According to PET-OMAD-S (machine-learned potential), AuAl in P4/nmm has a volume of 16.4 A^3/atom.
At the PET-OMAD-S (machine-learned potential) level, the (100) face of calcium gold copper germanide CaAuCuGe₂ in I4̄m2 (6.3-Å-thick slab) shows a surface energy σ of 0.93 J/m².
According to DFT-HSE06, neutral interstitial La in La-Pd-Bi compound LaPdBi₂ in C2/m (32-atom host supercell, chemical potentials taken from the elemental phases) (remark: doubtful: it includes the strain energy of another functional's geometry) has an energy of formation of 0.66 eV.
At the DFT-r2SCAN level, CrFeNi14 in P4/mmm shows an a-axis lattice constant of 4.956 angstrom and a lattice parameter c of 7.006 angstrom.
At the r²SCAN+D3(BJ)-ATM level, In substituting for Zn (3-fold site) in CdZnSiO4 in Cm (1 in 4) shows a ΔE_sub of 1.56 eV.
According to DFT-HSE06, the (100) face of strontium cobalt technetium oxide Sr₂CoTcO₆ in I4/m (5.5-Å-thick slab) (remark: not the ground state) has a total magnetic moment per atom of 0.20 Bohr magnetons per atom.
At the DFT-PBEsol level, neutral interstitial Nb in lithium barium niobium oxide Li₂BaNb₂O₇ in I4/mmm (periodic cell with 24 atoms) (remark: doubtful) shows a M_tot per cell of 0.123 μB and a maximum atom-resolved spin moment of 0.041 μB.
At the DFT-PBEsol level, the (110) surface of ScZrN2 in P4/mmm (6.8 Å film) shows a surface energy σ of 1.54 J/m².